Calculated properties

When the (001) face of CaCo4As2 in P42/mnm (9.0 Å film) is calculated with HISS (remark: doubtful: the cells may be in different spin or electronic states, so their differences needn't come from the stated change), the net spin moment is 1.14 μB per atom. We ran PBEsol+SOC on the (010) face of MnNi5 in Cmmm (5.2 Å film) and found that its net spin moment is 0.85 μB per atom.